* B3PSb2 in P3m1: PBEsol E_form 0.24 eV/atom
* SrIr2B2 in Fddd: HSE06 E_form -0.72 eV/atom
* CsCaBrCl2 in P4/mbm: r2SCAN E_form -2.54 eV/atom
* LuHfGe4 in Pm: rev-vdW-DF2 (remark: doubtful: it includes the strain energy of another functional's geometry) E_form -0.57 eV/atom
* NaGaSe2 in P-3m1: r2SCAN E_form -0.88 eV/atom
* SrYCuS3 in Cmcm: r2SCAN E_form -1.97 eV/atom
* CaGa4 in I4/mmm: HSE06 E_form -0.38 eV/atom
* SrBiSe3 in C2/m: WC (remark: doubtful: it includes the strain energy of another functional's geometry) E_form -0.90 eV/atom